First-principles data

With HSE06@PBE, we obtain for a sheet of HfSn2S5Se (+0.75% biaxial strain in its plane) a calculated direct gap Eg,dir of 2.059 eV.
With SCAN, we obtain for Sc2YN3 (space group #164) (at a pressure of 3 GPa) a calculated direct gap Eg,dir of 1.106 eV.